Computed values

We ran r2SCAN on YBiO3 [R-3] (at a pressure of 2 GPa) and found that its lattice constant a is 6.003 Å, its lattice constant c is 14.50 Å, its density is 7.615 g/cm³, its mean distance to the nearest neighbour is 2.231 Å and its mean distance from the Y site to its 6 nearest neighbours is 2.284 Å. We ran r²SCAN+rVV10 on SnGe3Se3Te [Pm] (-2.4% biaxial strain in the (001) plane) and found that its lattice constant a is 4.613 Å, its lattice constant b is 3.852 Å, its lattice constant c is 11.26 Å, its density is 5.820 g/cm³, its mean distance to the nearest neighbour is 2.618 Å and its shortest distance from Ge to its first shell of neighbours is 2.545 Å. We ran r2SCAN on GaAl2N3 [P4/nmm] (at a pressure of 10 GPa) and found that its lattice constant a is 2.865 Å, its lattice constant c is 12.18 Å, its density is 5.501 g/cm³, its mean distance to the nearest neighbour is 1.992 Å, its shortest distance from N to its first shell of neighbours is 1.972 Å and its longest distance from N to its first shell of neighbours is 2.141 Å. When MgSiO3 (magnesium metasilicate) [R32] (at a pressure of 4 GPa) is calculated with r2SCAN, the lattice constant a is 4.808 Å, the lattice constant c is 12.71 Å, the density is 3.930 g/cm³, the mean distance to the nearest neighbour is 1.827 Å, the shortest distance from Mg to its first shell of neighbours is 1.923 Å and the longest distance from Mg to its first shell of neighbours is 2.145 Å. When MgSiO3 (enstatite, Pbca) at ambient pressure is measured, the density is 3.19 g/cm³ (initial density before shock).